DFT results

Task: estimate the PBEsol result for Ge7Sb in R3m, No. 160.
Answer: volume per atom 20.1 A^3/atom